- AlGa2B3N3As3 (#189): PBEsol+D3(BJ) electron effective mass m* 0.28 m_0
- PbHgTe2 (R3m), sheet, 2 layers: PW91 electron effective mass m* 0.07 m_0